{"compound": "amorphous indium-zinc oxide (1:5 In:Zn)", "system": "O atom (bonded to 4 Zn; 3.36 Å from the defect) at an O vacancy (charge +2; the missing O was bonded to 1 In and 3 Zn; nearest metals Zn at 2.4 Å, Zn at 2.5 Å, Zn at 2.7 Å, Zn at 3.1 Å and In at 3.1 Å)", "method": "r²SCAN", "remark": "not checked against measurements; a learned potential made the glass; includes a lasting rearrangement of the glass; without the cell's charged background, about 0.2 eV higher per unit of positive charge; with the core hole its sign may differ", "initial-state O 1s binding-energy shift (relative to its element's mean in the defect-free film) [eV]": 0.94, "initial-state O 1s binding-energy shift (relative to the same atom without the defect) [eV]": 0.40}
{"compound": "amorphous In-Ga oxide (In:Ga = 1:5)", "system": "O atom (bonded to 3 Ga; to 1 In and 2 Ga without the defect; 2.57 Å from the defect) at interstitial H (charge -1; as a hydroxyl; nearest metals Ga at 2.3 Å, Ga at 2.5 Å, Ga at 2.6 Å, Ga at 2.7 Å and Ga at 2.7 Å)", "method": "r²SCAN", "remark": "not checked against measurements; a learned potential made the glass; metals trap two of the electrons, and in HSE06 such forms are almost never as stable as charge +1; includes a lasting rearrangement of the glass; without the cell's charged background, about 0.2 eV higher per unit of positive charge; with the core hole its sign may differ", "initial-state O 1s binding-energy shift (relative to its element's mean in the defect-free film) [eV]": -0.08, "initial-state O 1s binding-energy shift (relative to the same atom without the defect) [eV]": 0.48}